First-principles data

r2SCAN+rVV10 predicts that Zr2Se3S3 [Pm] has a lowest zone-centre optical mode frequency of 37 cm^-1, a highest Γ-point phonon frequency including LO–TO splitting of 423 cm^-1 and a mean polar phonon frequency of 117 cm^-1.

r2SCAN+rVV10 predicts that Rb2S3 [Cmc2_1] has a lowest zone-centre optical mode frequency of 45 cm^-1, a highest Γ-point phonon frequency including LO–TO splitting of 466 cm^-1 and a mean polar phonon frequency of 101 cm^-1.

r2SCAN+U gives CsCr(SO4)2 [C2/m] a lowest zone-centre optical mode frequency of 54 cm^-1.

r2SCAN+rVV10 predicts that AgIn5Te8 [P-42m] has a lowest zone-centre optical mode frequency of 29 cm^-1, a highest Γ-point phonon frequency including LO–TO splitting of 191 cm^-1 and a maximum principal static relative permittivity of 12.8.

r2SCAN+U predicts that GaTiF6 [P-1] has a lowest zone-centre optical mode frequency of 94 cm^-1.

r²SCAN predicts that Ca3Mo2O7 [Cmc2_1] has a lowest zone-centre optical mode frequency of 94 cm^-1.

r²SCAN predicts that stannite Cu2CdSiTe4 has a lowest zone-centre optical mode frequency of 45 cm^-1 and an ω_max(Γ) without LO-TO splitting of 350 cm^-1.

r2SCAN+U gives wolframite-type MnMoO4 a lowest zone-centre optical mode frequency of 99 cm^-1.

r2SCAN+rVV10 predicts that Ca3Ge2As4 [P2_1/c] has a lowest zone-centre optical mode frequency of 44 cm^-1, a highest Γ-point phonon frequency including LO–TO splitting of 294 cm^-1 and a maximum principal static relative permittivity of 17.4.

r²SCAN predicts that Ti2Si2O7 [C2/m] has a lowest zone-centre optical mode frequency of 145 cm^-1.

r2SCAN+U gives CrTaO4 [I41md] a lowest zone-centre optical mode frequency of 113 cm^-1.

r2SCAN+rVV10 gives K3SbS3 [P2_13] a lowest zone-centre optical mode frequency of 46 cm^-1, a highest Γ-point phonon frequency including LO–TO splitting of 346 cm^-1 and a mean polar phonon frequency of 106 cm^-1.

r2SCAN+U predicts that In2V2O7 [C2/m] has a lowest zone-centre optical mode frequency of 110 cm^-1.

r2SCAN+rVV10 gives CaBi2Te4 [R-3m] a lowest zone-centre optical mode frequency of 27 cm^-1, a highest Γ-point phonon frequency including LO–TO splitting of 221 cm^-1 and a cross-plane static permittivity εs of 15.93.

r2SCAN+U predicts that Gd3CuO6 [P-1] has a lowest zone-centre optical mode frequency of 73 cm^-1.

r²SCAN gives NdPt3B [P4mm] a lowest zone-centre optical mode frequency of 80 cm^-1 and an ω_max(Γ) without LO-TO splitting of 574 cm^-1.

r²SCAN gives GaTa4Te4Se4 [F-43m] a lowest zone-centre optical mode frequency of -797 cm^-1 and an ω_max(Γ) without LO-TO splitting of 266 cm^-1.

r²SCAN predicts that CaGd2O4 [Pnma] has a lowest zone-centre optical mode frequency of 57 cm^-1.

r2SCAN+U gives Fe3CrV4O16 [C2] a lowest zone-centre optical mode frequency of 73 cm^-1.

r²SCAN gives Mg2CoTa2O8 [C2/c] a lowest zone-centre optical mode frequency of 82 cm^-1.

PBEsol predicts that Sc3Au4Ga7 [C2/m] has a lowest zone-centre optical mode frequency of 40 cm^-1, an ω_max(Γ) without LO-TO splitting of 238 cm^-1 and an in-phase vibration frequency of Sc and its periodic replicas of 154.4 cm^-1.

r2SCAN+rVV10 predicts that Na3BiO(OH)4·2H2O [P-1] has a lowest zone-centre optical mode frequency of 35 cm^-1 and a highest Γ-point phonon frequency including LO–TO splitting of 3762 cm^-1.

r2SCAN+rVV10 predicts that zinc blende CaTe has a lowest zone-centre optical mode frequency of 182 cm^-1, a highest Γ-point phonon frequency including LO–TO splitting of 224 cm^-1 and a mean polar phonon frequency of 182 cm^-1.

r2SCAN+U gives LiNi2H3P4O14 [Cc] a lowest zone-centre optical mode frequency of 76 cm^-1.